DFT-r2SCAN gives Co solute at the (11$\bar{2}$4)[1$\bar{1}$00] symmetrical tilt grain boundary in hcp Ru (one solute per 0.65 nm² of GB, occupying the Ru site that is most compressed) (remark: this method missed its lab check) a ΔE$_{seg}$ (bulk Ru substitutional reference, negative = exothermic segregation) of -0.18 eV.